| crystal | system | functional | remark | quadrupole coupling C_Q of ⁷¹Ga [MHz] | field-gradient asymmetry η |
|---|---|---|---|---|---|
| InGaZnO4 in a low-density amorphous state at 4.75 g/cm³ | Ga atom (neighbours O at 1.84, 1.87 and 1.92 Å; H at 1.60 Å; nearest metal Ga at 3.07 Å; 1.6 Å from the defect) at interstitial H (charge -1; as H on metal; nearest metals Ga at 1.6 Å, Zn at 2.1 Å, Ga at 3.2 Å, Zn at 3.4 Å and In at 3.7 Å) | LAK on r²SCAN geometries | such values missed their lab check; a learned potential made the glass; usually not the lowest form at this charge | 14.5 | 0.75 |